Computed values

We ran PBEsol on Li6Ce2BiAs3 (Cm) and found that its formation energy is -0.84 eV per atom.

We ran r²SCAN on a (0001) thin film of MnAu$_{3}$ (around 9 Å in thickness) (remark: not the ground state; doubtful) and found that its average DOS within approximately ±0.2 eV of the Fermi level is 0.423 states/eV per atom and its spin polarization around the Fermi energy is 10.24 %.

When orthorhombic Zr$_{2}$TiCo$_{2}$Si$_{3}$ (Cmc2$_{1}$) is calculated with HSE06, the formation energy is -0.74 eV per atom.

When cubic PtPd$_{6}$Ag (Fm$\bar{3}$m) is calculated with r²SCAN, the unit-cell edge length a is 7.863 Å.

We ran HSE06 on a monoclinic InGaSe$_{3}$(010) slab (Cc) (film 11.9 angstroms in thickness) and found that its mean nearest-neighbour (NN) spacing is 2.424 Å, its distance between the top and bottom atomic planes of the slab is 10.66 Å and its minimum nearest-neighbour distance is 2.332 Å.

We ran TASK on zinc on the cadmium site in rhombohedral MgCdSeTe (R3m) (doped with 25% zinc) and found that its calculated largest energy gap near the Fermi level is 2.809 eV and its calculated highest occupied to lowest unoccupied eigenvalue gap is 2.809 eV.

We ran r²SCAN on a cubic TiCrIrZn(110) slab (F$\bar{4}$3m) (film 10.7 angstroms in thickness) (remark: doubtful) and found that its calculated energy band gap is 0.00 eV.

When tetragonal ZrInSn$_{2}$ (P4/mmm) is calculated with r²SCAN, the average DOS within approximately ±0.2 eV of the Fermi level is 0.530 states/eV per atom and the Fermi velocity averaged over the Fermi surface is 5.503 10⁵ m/s.

We ran PBEsol on a monoclinic TlInF$_{3}$(110) slab (C2/m) (film 12.5 angstroms in thickness) and found that its calculated energy band gap is 2.36 eV.

When a neutral Zn vacancy (site 3 of 3) in CaZn11 (I41/amd) (24-atom cell, Ca-rich) is calculated with r²SCAN+D3(BJ)-ATM, the E$_{form}$ is 0.70 eV.

We ran r²SCAN on a tetragonal HfNb$_{2}$Mo(110) slab (P4/mmm) (film 4.6 angstroms in thickness) and found that its surface energy σ is 2.19 J/m^2.

We ran r²SCAN on palladium on the platinum site in cubic IrPtCuAl (F$\bar{4}$3m) (1 of 8 replaced) and found that its substitutional energy is 0.19 eV.